First-principles data

With r2SCAN, we obtain for hexagonal YbCu2 [P63/mmc, hexagonal] an elastic modulus c11 of 123 GPa, an elastic modulus c12 of 64.5 GPa, an elastic modulus c13 of 61.3 GPa, an elastic modulus c33 of 148 GPa and an elastic modulus c44 of 38.6 GPa.

Calculations on orthorhombic YMoN2 [Pnma, orthorhombic] with r2SCAN yield a volume-normalized absorption cross section of a small nanosphere in water (400–700 nm) of 8.3 μm²/μm³ and a volume-normalized absorption cross section of a small nanosphere in water (700–1350 nm) of 4.6 μm²/μm³.

Calculations on tetragonal EuNi2SiP [I4mm, tetragonal] with r2SCAN yield a heat of formation of -0.9 eV atom⁻¹.

With r²SCAN+rVV10 shifted to the HSE06 gap, we obtain for Sr2NCl3 [C2/m] a zero-frequency electronic refractive index of 1.82, an electronic part of the relative permittivity (εel) of 3.31, a refractive index at 589 nm of 1.92, an optical birefringence (λ → ∞) of 0.153, a birefringence (λ = 589 nm) of 0.272 and a lowest photon energy with direct absorption coefficient α_dir ≥ 1 μm⁻¹ of 2.15 eV.

Calculations on Sc6IrBi2 [P-62m] with r2SCAN yield a N(EF) of 0.59 per eV per atom.

With r2SCAN, we obtain for BiZnInS4 [Imma] an elastic modulus c44 of 34.5 GPa, an elastic modulus c55 of 30.1 GPa and an elastic modulus c66 of 18.0 GPa.

With r²SCAN+rVV10, we obtain for C14H18N2O5Zn [C2/c] a magnitude of CQ(Zn) of 8.24 MHz and a highest zero-field quadrupole resonance frequency of the Zn nuclei of 2.47 MHz.

Calculations on BaSr2S3 [P-3m1] with r²SCAN+rVV10 yield a principal component of the electric field gradient at the barium site of -3.80 ×10²¹ V/m², a Ba quadrupolar asymmetry parameter ηQ of 0.00, a magnitude of CQ(Ba) of 21.7 MHz, a highest zero-field quadrupole resonance frequency of the Ba nuclei of 10.9 MHz, a principal component of the electric field gradient at the strontium site of 0.76 ×10²¹ V/m² and a Sr quadrupolar asymmetry parameter ηQ of 0.00.

Calculations on monoclinic BaNpMoO6 [C2, monoclinic] with r²SCAN+U yield an unsigned on-site spin magnetic moment (Np, w/ SOC) of 1.19 μ_B, an unsigned on-site spin magnetic moment (Mo, w/ SOC) of 0.95 μ_B and a net spin magnetic moment including spin–orbit interaction of 2.92 μB per formula unit.

Calculations on tetragonal SrOs2P2 [I4/mmm, tetragonal] with r2SCAN yield a volume-normalized absorption cross section of a small nanosphere in water (400–700 nm) of 16 μm²/μm³ and a volume-normalized absorption cross section of a small nanosphere in water (700–1350 nm) of 6.7 μm²/μm³.

With r2SCAN, we obtain for orthorhombic Pt2CuB [Cmcm, orthorhombic] a heat of formation of -0.3 eV atom⁻¹.

With r2SCAN, we obtain for monoclinic FeNiSb4 [P2/m, monoclinic] a bulk modulus K of 82 GPa.